Simulation summary

crystal, symmetry, system, method, remark, result
olivine-type CaYGaO₄, -, free carriers (electrons), r²SCAN with spin–orbit coupling, -, thermoelectric power at 900 K and a carrier density of 1e+18 cm⁻³ -537 μV K⁻¹; thermoelectric power at 900 K and a carrier density of 1e+19 cm⁻³ -341 μV K⁻¹; thermoelectric power at 900 K and a carrier density of 1e+20 cm⁻³ -159 μV K⁻¹
Sr₂Cu₂ZrS₅, "C2/m, monoclinic", free carriers (electrons), r²SCAN with spin–orbit coupling, "The undoped crystal's own electrons and holes change the coefficient by 10 μV/K or more up to 10¹⁹ per cm³ at 600 K and up to 10²⁰ at 900 K, and the second set's often at heavier doping and lower temperature too. Those values hang on the gap, and on giving electrons and holes the same relaxation time. r2SCAN usually makes a gap too narrow. HSE06 gives these bands a gap of 0.91 eV", thermoelectric power at 900 K and a carrier density of 1e+18 cm⁻³ -65 μV K⁻¹; thermoelectric power at 900 K and a carrier density of 1e+19 cm⁻³ -109 μV K⁻¹; thermoelectric power at 900 K and a carrier density of 1e+20 cm⁻³ -216 μV K⁻¹; thermoelectric power at 900 K and a carrier density of 1e+21 cm⁻³ -80 μV K⁻¹
NbRhSi, Pnma, holes, r²SCAN with spin–orbit coupling, "The undoped crystal's own electrons and holes change the coefficient by 10 μV/K or more up to 10²¹ per cm³ at 300 K, up to 10²¹ at 600 K and up to 10²¹ at 900 K, and the second set's often at heavier doping and lower temperature too. Those values hang on the overlap, and on giving electrons and holes the same relaxation time. HSE06 gives these bands no gap", thermoelectric power at 900 K and a carrier density of 1e+18 cm⁻³ 6 μV K⁻¹; thermoelectric power at 900 K and a carrier density of 1e+19 cm⁻³ 6 μV K⁻¹; thermoelectric power at 900 K and a carrier density of 1e+20 cm⁻³ 7 μV K⁻¹; thermoelectric power at 900 K and a carrier density of 1e+21 cm⁻³ 19 μV K⁻¹
rhombohedral antimony telluride, -, p-type carriers, HSE06 with spin–orbit coupling, -, thermoelectric power at 900 K and a carrier density of 1e+18 cm⁻³ 35 μV K⁻¹; thermoelectric power at 900 K and a carrier density of 1e+19 cm⁻³ 119 μV K⁻¹; thermoelectric power at 900 K and a carrier density of 1e+20 cm⁻³ 212 μV K⁻¹; thermoelectric power at 900 K and a carrier density of 1e+21 cm⁻³ 86 μV K⁻¹
MgHg3Se4, P-43m, holes, r²SCAN with spin–orbit coupling, "The undoped crystal's own electrons and holes change the coefficient by 10 μV/K or more up to 10¹⁸ per cm³ at 300 K, up to 10¹⁹ at 600 K and up to 10²⁰ at 900 K, and the second set's often at heavier doping and lower temperature too. Those values, of which some even have their sign reversed, hang on the gap, and on giving electrons and holes the same relaxation time. r2SCAN usually makes a gap too narrow. HSE06 gives these bands a gap of 0.65 eV", thermoelectric power at 900 K and a carrier density of 1e+18 cm⁻³ -105 μV K⁻¹; thermoelectric power at 900 K and a carrier density of 1e+19 cm⁻³ 58 μV K⁻¹; thermoelectric power at 900 K and a carrier density of 1e+20 cm⁻³ 296 μV K⁻¹; thermoelectric power at 900 K and a carrier density of 1e+21 cm⁻³ 148 μV K⁻¹
niobium pentoxide, "P2₁/m, monoclinic", free carriers (electrons), r²SCAN with spin–orbit coupling, -, thermoelectric power at 900 K and a carrier density of 1e+18 cm⁻³ -730 μV K⁻¹; thermoelectric power at 900 K and a carrier density of 1e+19 cm⁻³ -532 μV K⁻¹; thermoelectric power at 900 K and a carrier density of 1e+20 cm⁻³ -334 μV K⁻¹; thermoelectric power at 900 K and a carrier density of 1e+21 cm⁻³ -141 μV K⁻¹
SiAsS, "P1̄, triclinic", free carriers (electrons), HSE06 with spin–orbit coupling, -, thermoelectric power at 900 K and a carrier density of 1e+18 cm⁻³ -664 μV K⁻¹; thermoelectric power at 900 K and a carrier density of 1e+19 cm⁻³ -466 μV K⁻¹; thermoelectric power at 900 K and a carrier density of 1e+20 cm⁻³ -273 μV K⁻¹; thermoelectric power at 900 K and a carrier density of 1e+21 cm⁻³ -115 μV K⁻¹
Nb₂Se₉, "P1̄, triclinic", p-type carriers, r²SCAN with spin–orbit coupling, "The undoped crystal's own electrons and holes change the coefficient by 10 μV/K or more up to 10¹⁸ per cm³ at 600 K and up to 10¹⁹ at 900 K, and the second set's often at heavier doping and lower temperature too. Those values, of which some even have their sign reversed, hang on the gap, and on giving electrons and holes the same relaxation time. r2SCAN usually makes a gap too narrow. HSE06 gives these bands a gap of 1.48 eV", thermoelectric power at 900 K and a carrier density of 1e+18 cm⁻³ -334 μV K⁻¹; thermoelectric power at 900 K and a carrier density of 1e+19 cm⁻³ 250 μV K⁻¹; thermoelectric power at 900 K and a carrier density of 1e+20 cm⁻³ 363 μV K⁻¹; thermoelectric power at 900 K and a carrier density of 1e+21 cm⁻³ 166 μV K⁻¹
double perovskite lanthanum magnesium titanate, -, free carriers (electrons), HSE06 with spin–orbit coupling, -, thermoelectric power at 900 K and a carrier density of 1e+18 cm⁻³ -824 μV K⁻¹; thermoelectric power at 900 K and a carrier density of 1e+19 cm⁻³ -626 μV K⁻¹; thermoelectric power at 900 K and a carrier density of 1e+20 cm⁻³ -428 μV K⁻¹; thermoelectric power at 900 K and a carrier density of 1e+21 cm⁻³ -233 μV K⁻¹
BaSnGe₃O₉, "P6̄c2, hexagonal", free carriers (electrons), HSE06 with spin–orbit coupling, -, thermoelectric power at 900 K and a carrier density of 1e+18 cm⁻³ -515 μV K⁻¹; thermoelectric power at 900 K and a carrier density of 1e+19 cm⁻³ -319 μV K⁻¹; thermoelectric power at 900 K and a carrier density of 1e+20 cm⁻³ -142 μV K⁻¹
BaGaGeH, P3m1, holes, HSE06 with spin–orbit coupling, -, thermoelectric power at 900 K and a carrier density of 1e+18 cm⁻³ 442 μV K⁻¹; thermoelectric power at 900 K and a carrier density of 1e+19 cm⁻³ 409 μV K⁻¹; thermoelectric power at 900 K and a carrier density of 1e+20 cm⁻³ 237 μV K⁻¹; thermoelectric power at 900 K and a carrier density of 1e+21 cm⁻³ 122 μV K⁻¹
Hg₂GeSiP₄, "I4̄, tetragonal", free carriers (electrons), r²SCAN with spin–orbit coupling, -, thermoelectric power at 900 K and a carrier density of 1e+18 cm⁻³ -525 μV K⁻¹; thermoelectric power at 900 K and a carrier density of 1e+19 cm⁻³ -338 μV K⁻¹; thermoelectric power at 900 K and a carrier density of 1e+20 cm⁻³ -176 μV K⁻¹; thermoelectric power at 900 K and a carrier density of 1e+21 cm⁻³ -86 μV K⁻¹
NaBaScSi₂O₇, "P2₁/m, monoclinic", p-type carriers, r²SCAN with spin–orbit coupling, -, thermoelectric power at 900 K and a carrier density of 1e+18 cm⁻³ 811 μV K⁻¹; thermoelectric power at 900 K and a carrier density of 1e+19 cm⁻³ 612 μV K⁻¹; thermoelectric power at 900 K and a carrier density of 1e+20 cm⁻³ 414 μV K⁻¹; thermoelectric power at 900 K and a carrier density of 1e+21 cm⁻³ 219 μV K⁻¹
Ba₂ZnZrS₅, "Cmc2₁, orthorhombic", p-type carriers, HSE06 with spin–orbit coupling, -, thermoelectric power at 900 K and a carrier density of 1e+18 cm⁻³ 732 μV K⁻¹; thermoelectric power at 900 K and a carrier density of 1e+19 cm⁻³ 534 μV K⁻¹; thermoelectric power at 900 K and a carrier density of 1e+20 cm⁻³ 338 μV K⁻¹; thermoelectric power at 900 K and a carrier density of 1e+21 cm⁻³ 159 μV K⁻¹
2H-copper indium oxide, -, p-type carriers, HSE06 with spin–orbit coupling, -, thermoelectric power at 900 K and a carrier density of 1e+18 cm⁻³ 866 μV K⁻¹; thermoelectric power at 900 K and a carrier density of 1e+19 cm⁻³ 668 μV K⁻¹; thermoelectric power at 900 K and a carrier density of 1e+20 cm⁻³ 470 μV K⁻¹; thermoelectric power at 900 K and a carrier density of 1e+21 cm⁻³ 272 μV K⁻¹
Au3SnP7, P21/m, electrons, r²SCAN with spin–orbit coupling, "The undoped crystal's own electrons and holes change the coefficient by 10 μV/K or more up to 10¹⁸ per cm³ at 300 K, up to 10¹⁹ at 600 K and up to 10²⁰ at 900 K, and the second set's often at heavier doping and lower temperature too. Those values hang on the gap, and on giving electrons and holes the same relaxation time. r2SCAN usually makes a gap too narrow. HSE06 gives these bands a gap of 0.47 eV", thermoelectric power at 900 K and a carrier density of 1e+18 cm⁻³ -23 μV K⁻¹; thermoelectric power at 900 K and a carrier density of 1e+19 cm⁻³ -48 μV K⁻¹; thermoelectric power at 900 K and a carrier density of 1e+20 cm⁻³ -141 μV K⁻¹; thermoelectric power at 900 K and a carrier density of 1e+21 cm⁻³ -86 μV K⁻¹
baddeleyite-type scandium oxyfluoride, -, free carriers (electrons), HSE06 with spin–orbit coupling, -, thermoelectric power at 900 K and a carrier density of 1e+18 cm⁻³ -852 μV K⁻¹; thermoelectric power at 900 K and a carrier density of 1e+19 cm⁻³ -654 μV K⁻¹; thermoelectric power at 900 K and a carrier density of 1e+20 cm⁻³ -456 μV K⁻¹; thermoelectric power at 900 K and a carrier density of 1e+21 cm⁻³ -260 μV K⁻¹
Au3NbTe4, P-43m, holes, r²SCAN with spin–orbit coupling, "The undoped crystal's own electrons and holes change the coefficient by 10 μV/K or more up to 10¹⁸ per cm³ at 900 K, and the second set's often at heavier doping and lower temperature too. Those values hang on the gap, and on giving electrons and holes the same relaxation time. r2SCAN usually makes a gap too narrow. HSE06 gives these bands a gap of 1.46 eV", thermoelectric power at 900 K and a carrier density of 1e+18 cm⁻³ 580 μV K⁻¹; thermoelectric power at 900 K and a carrier density of 1e+19 cm⁻³ 421 μV K⁻¹; thermoelectric power at 900 K and a carrier density of 1e+20 cm⁻³ 244 μV K⁻¹; thermoelectric power at 900 K and a carrier density of 1e+21 cm⁻³ 130 μV K⁻¹
Sr3Ta2O8, C2/c, electrons, HSE06 with spin–orbit coupling, -, thermoelectric power at 900 K and a carrier density of 1e+18 cm⁻³ -778 μV K⁻¹; thermoelectric power at 900 K and a carrier density of 1e+19 cm⁻³ -579 μV K⁻¹; thermoelectric power at 900 K and a carrier density of 1e+20 cm⁻³ -381 μV K⁻¹; thermoelectric power at 900 K and a carrier density of 1e+21 cm⁻³ -183 μV K⁻¹
orthorhombic inverse perovskite Sr₃SiO, -, free carriers (electrons), HSE06 with spin–orbit coupling, -, thermoelectric power at 900 K and a carrier density of 1e+18 cm⁻³ -334 μV K⁻¹; thermoelectric power at 900 K and a carrier density of 1e+19 cm⁻³ -347 μV K⁻¹; thermoelectric power at 900 K and a carrier density of 1e+20 cm⁻³ -174 μV K⁻¹
CsLi₂(OH)₃, "P2₁/m, monoclinic", free carriers (electrons), r²SCAN with spin–orbit coupling, -, thermoelectric power at 900 K and a carrier density of 1e+18 cm⁻³ -552 μV K⁻¹; thermoelectric power at 900 K and a carrier density of 1e+19 cm⁻³ -355 μV K⁻¹; thermoelectric power at 900 K and a carrier density of 1e+20 cm⁻³ -171 μV K⁻¹
AlSiP, "R3m, rhombohedral", p-type carriers, HSE06 with spin–orbit coupling, -, thermoelectric power at 900 K and a carrier density of 1e+18 cm⁻³ 643 μV K⁻¹; thermoelectric power at 900 K and a carrier density of 1e+19 cm⁻³ 445 μV K⁻¹; thermoelectric power at 900 K and a carrier density of 1e+20 cm⁻³ 251 μV K⁻¹; thermoelectric power at 900 K and a carrier density of 1e+21 cm⁻³ 91 μV K⁻¹
Na₂S·5H₂O, "Cmcm, orthorhombic", free carriers (electrons), r²SCAN with spin–orbit coupling, -, thermoelectric power at 900 K and a carrier density of 1e+18 cm⁻³ -528 μV K⁻¹; thermoelectric power at 900 K and a carrier density of 1e+19 cm⁻³ -332 μV K⁻¹; thermoelectric power at 900 K and a carrier density of 1e+20 cm⁻³ -151 μV K⁻¹
LuScO3, P63/mmc, electrons, HSE06 with spin–orbit coupling, -, thermoelectric power at 900 K and a carrier density of 1e+18 cm⁻³ -724 μV K⁻¹; thermoelectric power at 900 K and a carrier density of 1e+19 cm⁻³ -525 μV K⁻¹; thermoelectric power at 900 K and a carrier density of 1e+20 cm⁻³ -327 μV K⁻¹; thermoelectric power at 900 K and a carrier density of 1e+21 cm⁻³ -132 μV K⁻¹